First-principles data

formula  symmetry  system  theory  ΔHf [eV per atom]  measured
La3Si3Zn  Cmcm  -  DFT (r2SCAN)  -0.7  -
Ge3Sc5  P63/mcm  -  DFT (r2SCAN)  -0.9  -
Hg7Se32SrZn24  Cm  -  HSEsol  -0.8  -
orthorhombic SBT  Cmc21  -  hybrid DFT (HSE06)  -2.4  -
Mn4O24PbSb4Sr7  I-4  -  DFT (r2SCAN)  -2.4  -
monoclinic lithium metazirconate  -  -  DFT (r2SCAN)  -3.0  formation enthalpy -1762.3 kJ/mol (298 K)
N4Ta2Zr  Cmcm  -  DFT (r2SCAN)  -1.4  -
AgCuSiTe4Zn  I-4  -  hybrid DFT (HSE06)  -0.3  -
MgWB  Cmcm  -  DFT (r2SCAN)  -0.1  -
Li3MgPd2  Pmm2  -  r2SCAN+rVV10  -0.4  -
ordered PbTe0.5S0.5  R-3m  -  DFT (r2SCAN)  -0.6  -
Ni3PtSi4  P21/m  -  DFT (r2SCAN)  -0.5  -
ScInSn  Cmcm  -  r2SCAN+rVV10  -0.5  -
Ho3GeSe2  Immm  no spin  r2SCAN+rVV10  -1.8  -
ordered Hg0.0625Zn0.9375GeO3  R3  -  r2SCANh  -1.7  -
CGeSi7Ti4  I212121  spin-paired calculation  DFT (r2SCAN)  -0.3  -